Calculated properties

crystal  space group  functional  result
YCu6In6  Immm, no. 71  r2SCAN  plasma energy 5.19 eV; root mean square (RMS) electron velocity on the Fermi surface 9.03 ×10⁵ m/s; ρ0λ product 17.1 ×10⁻¹⁶ Ω m²; minimum plasma energy ħω_p 4.80 eV; largest principal value of ωp 5.82 eV; ρ × λ (best axis) 13.4 ×10⁻¹⁶ Ω m²
BaSrZn4  Immm, no. 71  r2SCAN  bulk modulus B 35 GPa
CsNpTaO6  Imma, no. 74  r²SCAN+U  Vzz(Cs) -0.80 ×10²¹ V/m²; quadrupole asymmetry parameter for cesium 0.49; abs(CQ) for Cs 0.066 MHz; highest zero-field quadrupole resonance frequency of the Cs nuclei 0.014 MHz; Vzz(Ta) -20.9 ×10²¹ V/m²; quadrupole asymmetry parameter for tantalum 0.07
TlS2AtO8  C2/m, no. 12  HSE06  calculated direct gap Eg^dir 3.98 eV; calculated band gap with SOC 3.86 eV; calculated lowest direct energy gap with spin–orbit effects 3.89 eV
Zr8CoNi2  I4/mmm, no. 139  r2SCAN  Vzz(Co) -0.54 ×10²¹ V/m²; quadrupole asymmetry parameter for cobalt 0.83; abs(CQ) for Co 5.48 MHz; highest zero-field quadrupole resonance frequency of the Co nuclei 1.09 MHz; Vzz(Ni) -1.81 ×10²¹ V/m²; quadrupole asymmetry parameter for nickel 0.01
TlClO3  R3m, no. 160  r²SCAN shifted to the HSE06 gap  direct absorption edge (α = 1 μm⁻¹) 5.66 eV; calculated offset of the absorption onset above the band gap 0.00 eV; direct absorption edge (α = 10 μm⁻¹) 5.91 eV; coefficient of direct absorption for 589 nm light 0.00 per μm; theoretical maximum power conversion efficiency of a 0.5 μm thick solar cell from direct absorption 0.0 %
Li2InGaO4  P2/m, no. 10  r²SCAN with spin–orbit coupling  valence-band spin splitting 0.00 meV; spin-splitting parameter α of the valence band 0.00 eV Å; spin splitting of the conduction band 0.00 meV; conduction-band spin-splitting constant α 0.00 eV Å
NaLi6SbO6  R-3m, no. 166  r²SCAN shifted to the HSE06 gap  direct absorption edge (α = 1 μm⁻¹) 5.25 eV; calculated offset of the absorption onset above the band gap 0.57 eV; direct absorption edge (α = 10 μm⁻¹) 5.78 eV; coefficient of direct absorption for 589 nm light 0.00 per μm; theoretical maximum power conversion efficiency of a 0.5 μm thick solar cell from direct absorption 0.0 %